Simulation summary

r2SCAN meta-GGA predicts that trigonal AlCOSc (space group #164) has a formation energy from the elements of -1.88 eV per atom.

HSE06+D3 gives monoclinic AgCdGaTe3 (space group #8) a formation energy from the elements of -0.34 eV per atom.

r²SCAN+rVV10 gives monoclinic BBeO10P3 (space group #4) a formation energy from the elements of -2.46 eV per atom.

r²SCAN+rVV10 predicts that Fr2Ba2AsP (space group P4mm) has a formation energy from the elements of -0.90 eV per atom.

DFT (PBE) gives Fe3IrN (space group Pm-3m) a formation energy from the elements of -0.02 eV per atom.

r2SCAN meta-GGA predicts that orthorhombic LiPdSb (space group #63) has a formation energy from the elements of -0.58 eV per atom.

r²SCAN+rVV10 gives rhombohedral BrCsI2 (space group #160) a formation energy from the elements of -1.02 eV per atom.

rev-vdW-DF2 gives orthorhombic O2S (space group #41) a formation energy from the elements of -1.08 eV per atom.

r²SCAN+rVV10 predicts that monoclinic F4NbOTl (space group #5) has a formation energy from the elements of -2.95 eV per atom.

r2SCAN meta-GGA gives monoclinic Be2F5Rb (space group #5) a formation energy from the elements of -3.42 eV per atom.

r2SCAN meta-GGA gives tetragonal C4N4PtZn (space group #119) a formation energy from the elements of 0.11 eV per atom.

r2SCAN meta-GGA gives tetragonal CuH2Ti2 (space group #139) a formation energy from the elements of -0.33 eV per atom.

r2SCAN meta-GGA gives orthorhombic SnSr2Te3 (space group #44) a formation energy from the elements of -1.43 eV per atom.

HSE06 hybrid DFT gives MgHgO2 (space group P63/mmc) a formation energy from the elements of -1.52 eV per atom.

r2SCAN meta-GGA gives orthorhombic LaSn (space group #63) a formation energy from the elements of -0.91 eV per atom.

HSE06 hybrid DFT gives SrCaO2 (space group R-3m) a formation energy from the elements of -2.85 eV per atom.

DFT (PBEsol) predicts that trigonal Hf2LiRh3 (space group #164) has a formation energy from the elements of -0.78 eV per atom.

r2SCAN meta-GGA gives tetragonal AlLiO8W2 (space group #115) a formation energy from the elements of -2.45 eV per atom.

r2SCAN meta-GGA predicts that cubic Cs2FH (space group #225) has a formation energy from the elements of -1.50 eV per atom.

r2SCAN meta-GGA gives orthorhombic CuOTl (space group #63) a formation energy from the elements of -0.54 eV per atom.

r2SCAN meta-GGA predicts that orthorhombic Cu2P5Si3 (space group #44) has a formation energy from the elements of -0.24 eV per atom.

r2SCAN meta-GGA predicts that tetragonal O3RbTa (space group #99) has a formation energy from the elements of -2.83 eV per atom.

r²SCAN+rVV10 gives monoclinic ClScTe (space group #12) a formation energy from the elements of -1.86 eV per atom.

r2SCAN meta-GGA gives cubic BaCrH3 (space group #221) a formation energy from the elements of -0.30 eV per atom.